Simulation summary

[hybrid DFT (HSE06)] O vacancy decorated with NH near the interface of amorphous La2O3 on amorphous SiO2, 0.5 Å deep in a-La2O3, measured from interface 1 (remark: one site in one model; one charge is only metastable; the glass itself may hold the carrier; this method missed its lab check): transition level above valence band of amorphous La2O3 (0/-1) = 4.96 eV